Q: What does r2SCAN give for dilute-limit Ga incorporation in CaIr3Si7 (R-3c, No. 167) (remark: it replaces Si)?
A: The ΔH_soln (at solute saturation) is 0.42 eV and the volume change ΔV is 3.0 Å³ per solute atom.

Task: estimate the r2SCAN result for dilute-limit Cu incorporation in D03 FeCo3 (remark: it replaces Fe).
Answer: ΔH_soln (at solute saturation) 0.22 eV and volume change ΔV -0.2 Å³ per solute atom

Q: What does r2SCAN give for dilute-limit Ta incorporation in WCoP (Pnma, No. 62) (remark: it replaces W)?
A: The ΔH_soln (at solute saturation) is 0.19 eV and the volume change ΔV is 1.5 Å³ per solute atom.

Task: estimate the r2SCAN+rVV10 result for dilute-limit As incorporation in copper germanium telluride (Imm2, No. 44) (remark: it replaces Te).
Answer: ΔH_soln (at solute saturation) 0.01 eV and volume change ΔV -15.1 Å³ per solute atom

Q: What does r2SCAN give for a dilute B dopant on a Si site in gupeiite (triiron silicide)?
A: The ΔH_soln (at solute saturation) is 1.93 eV, the volume change ΔV is -2.5 Å³ per solute atom and the solute magnetic moment is -0.1 μ_B.

Task: estimate the r2SCAN result for dilute-limit Cu incorporation in titanium nitride (remark: it replaces Ti).
Answer: ΔH_soln (at solute saturation) 1.72 eV and volume change ΔV 0.4 Å³ per solute atom

Task: estimate the r2SCAN result for dilute-limit Si incorporation in tetragonal Zr2Cu (remark: it replaces Cu).
Answer: ΔH_soln (at solute saturation) 1.25 eV and volume change ΔV 2.7 Å³ per solute atom

Q: What does r2SCAN give for dilute-limit Ta incorporation in Sr11Ga4Sn3 (Fm-3m, No. 225) (remark: it replaces Sr)?
A: The ΔH_soln (at solute saturation) is 2.55 eV, the volume change ΔV is -36.9 Å³ per solute atom and the solute magnetic moment is 3.2 μ_B.

Q: What does r2SCAN give for a dilute Al solute in WCo3 (P-6m2) (remark: it replaces W; Another defect let the crystal relax to a form that is 4 meV per atom lower, so the crystal may be unstable, though in a metal so small a gain may come from the sampling of k-points)?
A: The ΔH_soln (at solute saturation) is -0.73 eV and the volume change ΔV is -2.7 Å³ per solute atom.

Task: estimate the r2SCAN result for dilute-limit Al incorporation in τ-boride Ta2Ni21B6 (remark: it replaces Ta).
Answer: ΔH_soln (at solute saturation) 0.03 eV and volume change ΔV -2.5 Å³ per solute atom

Task: estimate the r2SCAN result for a dilute B dopant on a N site in β-divanadium nitride (P-31m, No. 162).
Answer: ΔH_soln (at solute saturation) 0.95 eV and volume change ΔV 3.1 Å³ per solute atom

Q: What does r2SCAN give for dilute-limit S incorporation in hexagonal Mn3Ga (remark: it replaces Mn)?
A: The ΔH_soln (at solute saturation) is 1.95 eV and the volume change ΔV is 4.9 Å³ per solute atom.

Q: What does r2SCAN give for dilute-limit Nb incorporation in ZrCuSiAs (P4/nmm, No. 129) (remark: it replaces Zr)?
A: The ΔH_soln (at solute saturation) is 0.64 eV and the volume change ΔV is -4.7 Å³ per solute atom.

Q: What does r2SCAN give for dilute-limit P incorporation in NiPd3Si4 (P21/m, No. 11) (remark: it replaces Si)?
A: The ΔH_soln (at solute saturation) is 0.67 eV and the volume change ΔV is -0.1 Å³ per solute atom.

Task: estimate the r2SCAN result for a dilute Ge solute in TiPt8 (I4/mmm) (remark: it replaces Ti).
Answer: ΔH_soln (at solute saturation) 0.44 eV and volume change ΔV 0.4 Å³ per solute atom

Task: estimate the r2SCAN result for a dilute O dopant on a N site in beta-ditantalum nitride.
Answer: ΔH_soln (at solute saturation) 0.96 eV and volume change ΔV 0.7 Å³ per solute atom

Task: estimate the r2SCAN result for a dilute B dopant on a Si site in Nb4CuSi (P4/mcc, No. 124).
Answer: ΔH_soln (at solute saturation) 0.67 eV and volume change ΔV -7.2 Å³ per solute atom

Task: estimate the r2SCAN result for a dilute Ba solute in ZrSn2 (Fddd) (remark: it replaces Zr).
Answer: ΔH_soln (at solute saturation) 3.46 eV and volume change ΔV 28.8 Å³ per solute atom

Q: What does r2SCAN give for a dilute Ni solute in Nb5Si3 (P63/mcm) (remark: it replaces Si)?
A: The ΔH_soln (at solute saturation) is 0.76 eV and the volume change ΔV is -1.1 Å³ per solute atom.

Task: estimate the r2SCAN result for dilute-limit Pd incorporation in Ta2Ge (Pnma, No. 62) (remark: it replaces Ge).
Answer: ΔH_soln (at solute saturation) 0.78 eV and volume change ΔV 2.0 Å³ per solute atom

Task: estimate the r2SCAN result for dilute-limit Ir incorporation in tetragonal Cr5Si3 (remark: it replaces Cr).
Answer: ΔH_soln (at solute saturation) 0.83 eV, volume change ΔV 3.6 Å³ per solute atom and solute magnetic moment 0.1 μ_B

Q: What does r2SCAN give for a dilute As solute in MnP-type NiSi (Pnma) (remark: it replaces Si)?
A: The ΔH_soln (at solute saturation) is 0.53 eV and the volume change ΔV is 3.6 Å³ per solute atom.

Q: What does r2SCAN give for dilute-limit S incorporation in Y5Sn3 (P63/mcm, No. 193) (remark: it replaces Sn)?
A: The ΔH_soln (at solute saturation) is 1.40 eV and the volume change ΔV is -12.8 Å³ per solute atom.

Task: estimate the r2SCAN result for dilute-limit Ca incorporation in Nb3Si2 (P4/mbm, No. 127) (remark: it replaces Nb).
Answer: ΔH_soln (at solute saturation) 1.57 eV and volume change ΔV 7.5 Å³ per solute atom

Task: estimate the r2SCAN result for dilute-limit Ge incorporation in Heusler Co2MnSi (remark: it replaces Si).
Answer: ΔH_soln (at solute saturation) 0.04 eV and volume change ΔV 2.4 Å³ per solute atom

Q: What does r2SCAN give for a dilute V solute in Ni2Si (Pnma) (remark: it replaces Ni)?
A: The ΔH_soln (at solute saturation) is 0.72 eV, the volume change ΔV is 5.1 Å³ per solute atom and the solute magnetic moment is 1.4 μ_B.

Task: estimate the r2SCAN result for a dilute B dopant on a Se site in orthorhombic copper germanium selenide.
Answer: ΔH_soln (at solute saturation) 1.99 eV and volume change ΔV -22.8 Å³ per solute atom

Q: What does r2SCAN give for dilute-limit Pd incorporation in ScRh6P4 (P-6, No. 174) (remark: it replaces Rh)?
A: The ΔH_soln (at solute saturation) is 0.21 eV and the volume change ΔV is 1.5 Å³ per solute atom.

Q: What does r2SCAN give for dilute-limit Ga incorporation in scandium monogermanide (Cmcm, No. 63) (remark: it replaces Ge)?
A: The ΔH_soln (at solute saturation) is 0.08 eV and the volume change ΔV is 1.4 Å³ per solute atom.

Task: estimate the r2SCAN result for a dilute As solute in Mn3Al9Si (P63/mmc) (remark: it replaces Al).
Answer: ΔH_soln (at solute saturation) 1.76 eV and volume change ΔV 0.0 Å³ per solute atom

Q: What does r2SCAN give for dilute-limit Si incorporation in Co4Pt5 (I4/mmm, No. 139) (remark: it replaces Pt)?
A: The ΔH_soln (at solute saturation) is 0.77 eV and the volume change ΔV is -3.6 Å³ per solute atom.

Q: What does r2SCAN give for dilute-limit Au incorporation in Zr3RuO (Cmcm, No. 63) (remark: it replaces Ru)?
A: The ΔH_soln (at solute saturation) is -0.05 eV and the volume change ΔV is 3.4 Å³ per solute atom.